When the surface reaction HfH(NH2)F_ads → HfHF_ads + NH2_ads at the Hf/N-terminated (100) surface of HfN is calculated with rev-vdW-DF2, the breaking Hf-N bond distance at the TS is 3.17 Å, the imaginary frequency of the transition state (magnitude, rigid slab) is 189 cm^-1, the net charge on the adsorbate at the saddle point (Bader partitioning) is -0.88 e and the zero-point energy correction to the forward activation energy is -0.02 eV.